solid Ga2(C6H9F3NO)2(Me)4 (C6H9F3NO has SMILES CC(C)(C)N=C([O-])C(F)(F)F), molecular crystal, space group P21/c, 2 formula units per primitive cell, hypothetical packing copied from the Al analogue, an ordered model of a disordered crystal by rev-vdW-DF2 => mean bond length ⟨d(Ga–N)⟩ 2.165 Å, mean bond length ⟨d(Ga–O)⟩ 2.310 Å, mean bond length ⟨d(Ga–C)⟩ 1.959 Å, closest intermolecular H···H contact 2.23 Å, shortest intermolecular C···H distance 2.87 Å, shortest intermolecular N···H distance 2.85 Å